Compound & Space group & Case & Method & Result \\
\hline
F9Ga2Sc & P-3m1, No. 164 & - & GGA-PBEsol & mean electronic dielectric constant ε∞ 2.191; directionally averaged long-wavelength refractive index 1.480; birefringence n∥ − n⊥ relative to the optic axis 0.002 \\
Hf3Si2 & P4/mbm, No. 127 & arsenic incorporated on the silicon sublattice (AsSi), 1 in every 12 substituted & GGA-PBEsol & ΔE_sub -0.24 eV \\
Ga3NPSb & Cm, No. 8 & - & HISS & mean density of states in a window of roughly ±0.2 eV centred on EF 0.033 states/eV per atom \\
AgAs2Ce(100) & P4/nmm, No. 129 & thickness t = 6.1 Å & LDA & magnetic moment per atom 0.10 Bohr magnetons per atom \\
Ag2AuCu3Zn8 & Pm, No. 6 & - & PET-OMat-S (machine-learned potential) & Debye temperature from elastic constants 228.2 K \\
BaCu2O2 & I41/amd & K substituting for Ba, 1 in 6 & r²SCAN & ΔE_sub 2.79 eV \\
BaKMo6Te6 & P-6, No. 174 & - & PET-OMat-S (machine-learned potential) & E_f -0.57 eV/atom \\
Mo3S8Zr & P-6m2, No. 187 & bismuth incorporated on the molybdenum sublattice (BiMo) (site 2 of 2), 1 in every 9 substituted & HSE06+D3(BJ) & mean density of states in a window of roughly ±0.4 eV centred on EF 0.171 states/eV per atom \\